DFT-PBEsol run on Fe5Al2 (R-3m), (0001) face, 11.6 Å thick finished: DOS within ~0.2 eV of EF = 0.666 states/eV per atom, spin polarization P close to the Fermi level = -37.99 %, maximum local spin moment = 2.563 Bohr magnetons
v2-sregTM run on TiSi (Cmmm) finished: DOS within ~0.2 eV of EF = 0.541 states/eV per atom, Fermi-surface average of vF = 4.362 10⁵ m/s
DFT (LDA) run on IrIn2 (Fm-3m) finished: DOS within ~0.2 eV of EF = 0.496 states/eV per atom, Fermi-surface average of vF = 8.156 10⁵ m/s
v2-sregTM run on AuCu2 (I41/amd), (001) surface, 17.2 Å film (remark: doubtful) finished: DOS within ~0.2 eV of EF = 0.364 states/eV per atom
r2SCAN+rVV10 run on Nb2Mo (I4/mmm), (001) face, 14.6 Å thick finished: DOS within ~0.2 eV of EF = 0.909 states/eV per atom
DFT (r2SCAN) run on HfPd4Zn5 (P4/mmm), (110) surface, 4.4 Å film finished: DOS within ~0.2 eV of EF = 0.540 states/eV per atom
hybrid DFT (HSE06) run on LaPt2Zn2 (I4/mmm) finished: DOS within ~0.2 eV of EF = 0.371 states/eV per atom
OFR2 run on IrNi2 (I4/mmm), (001) surface, 5.1 Å film (remark: doubtful) finished: DOS within ~0.2 eV of EF = 1.942 states/eV per atom